crystal & symmetry & case & theory & largest paramagnetic-state d-shell local moment at long times [μ_B] & instantaneous d-shell moment (maximum over sites) [μ_B] \\
\hline
tetragonal Rb₂PdAgF₆ & #139 & Ca replacing Rb (Ca_Rb), on 1 of 6 sublattice sites & PBEsol+DMFT & 1.551 & 1.716 \\